crystal & space group & case & functional & remark & result \\
\hline
ordered Al0.5Ga1.5Te3 & R-3 & - & r²SCAN & - & density 5.977 g/cm³; mean distance to the nearest neighbour 2.807 Å; lattice constant a 6.996 Å; lattice constant c 19.70 Å; mean distance from the Ga site to its first shell of neighbours 2.902 Å \\
Ti3NbAl8 & Cm & +1% [010] uniaxial strain & MACE-MPA-0 (machine-learned potential) & - & energy relative to the unstrained cell 0.580 meV/atom; uniaxial stress, positive in tension 1.175 GPa \\
C18H12N4 & P-1 & - & SCC-DFTB+LJ (tight binding) & doubtful & hole mass (harmonic mean over directions) 4.272 m_e \\
Fe3CoSi4 & R3 & +1.2% isotropic strain within the (0001) plane & GGA-PBEsol & - & volume 10.9 Å³ per atom \\
C16H10CdN4S4 & C2 & - & r²SCAN+D3(BJ) & - & theoretical smallest direct gap 3.017 eV \\
MgTiCu4 & F-43m & - & PET-OMAD-S (machine-learned potential) & - & bulk modulus 120 GPa \\
BeCdSi2As4 & I-4 & - & MACE-MPA-0 (machine-learned potential) & - & elastic constant C44 38.04 GPa; Poisson's ratio (Hill average) 0.313; longitudinal speed of sound in a polycrystal 4.976 km/s; transverse speed of sound in a polycrystal 2.598 km/s; elastic Debye temperature 308.1 K \\
Hg2SnGeP4 & I-4 & - & GGA-PBEsol & without LO-TO splitting & highest zone-center phonon frequency 357 cm⁻¹ \\
NbMo2Se4Te2 & P-6m2 & - & SCAN+rVV10 & - & formation energy -0.56 eV per atom \\
Y2Si2O7 & Fd-3m & +1% uniaxial strain along [110] & mTASK & doubtful & mean electron effective mass 1.45 electron masses \\
Pd6AuCu & P4/mmm & -2.4% [001] uniaxial strain & HSE & - & volume 14.9 Å³ per atom \\
Nb2Co4AlGa & P4/mmm & P4/mmm chemical order, 100% hetero-pairs & r²SCAN & - & volume 13.0 Å³ per atom \\
Ag2F3 & R-3c & initial space group R-3c & AM05 & - & theoretical band gap 0.00 eV \\
C6H16Ga2Cl4N2 & P-1 & - & rVV10 & - & hole mass (harmonic mean over directions) 2.396 m_e \\
GeHfO3 & R3m & - & HSE & - & formation energy -2.61 eV per atom \\
pyrite-type GeN2 & Pa-3 & - & vdW-DF-cx & - & volume 8.6 Å³ per atom \\
ZrRuSi & P-62m & +3.6% shear deformation between [1-100] and [0001] & LDA & - & density of states within about 0.2 eV of the Fermi level 0.474 states/eV per atom \\
Ti2NiZn5 & I4/mmm & +0.5% isotropic strain within the (110) plane & GGA-PBEsol & - & volume 13.7 Å³ per atom \\
RbTaI6 & R-3m & - & HSE & - & theoretical smallest direct gap 2.065 eV; hole mass (harmonic mean over directions) 1.438 m_e \\
TlPtF3 & Pm-3m & - & TM & - & density of states within about 0.2 eV of the Fermi level 0.264 states/eV per atom \\
TiSeTe & P21/m & lattice parameters set to HfSeTe values & PBEsol+DMFT & - & largest lasting moment of a d shell in the paramagnet 0.114 μB; largest instantaneous moment of a d shell 1.473 μB; mass enhancement of the quasiparticles 1.136 \\
LaAg5Se4 & C2/m & -1.6% isotropic strain within the (100) plane & r²SCAN & - & volume 24.2 Å³ per atom \\
HfZrS2Se2 & P2/m & - & SevenNet-0 (machine-learned potential) & doubtful: it includes the strain energy of another functional's geometry & formation energy -1.43 eV per atom \\
LaPtGa5 & P4/mmm & - & LAK & doubtful & density of states within about 0.2 eV of the Fermi level 0.375 states/eV per atom \\
Mo2Sn3S6Se4 & P3m1 & - & r²SCAN+rVV10 & - & density 5.278 g/cm³; mean distance to the nearest neighbour 2.546 Å; lattice constant a 3.573 Å; lattice constant c 30.06 Å; mean distance from the Mo site to its 6 nearest neighbours 2.530 Å \\
LuInAl2O6 & P4/mmm & - & SevenNet-l3i5 (machine-learned potential) & - & lowest optical phonon at the zone centre (negative if imaginary) -343.1 cm⁻¹ \\
PdAu6Ga & I4/mmm & - & LDA & - & formation energy -0.13 eV per atom \\
CaTaNO2 & P4/mmm & - & GGA-PBEsol & - & elastic constant C13 94.49 GPa; elastic constant C33 453.6 GPa; elastic constant C44 97.01 GPa; Poisson's ratio (Hill average) 0.260; longitudinal speed of sound in a polycrystal 7.343 km/s; transverse speed of sound in a polycrystal 4.182 km/s \\
Ni7Ag4 & C2/m & - & EAM (force field) & - & bulk modulus 123 GPa \\
Sr3Zn6Al3PbGe2 & Fmm2 & - & r²SCAN & - & formation energy -0.35 eV per atom \\
BaLaBiZrO6 & R3 & - & GGA-PBEsol & - & mean electron effective mass 1.01 electron masses \\
YAuAg & I4mm & - & GGA-PBEsol & - & volume 20.3 Å³ per atom \\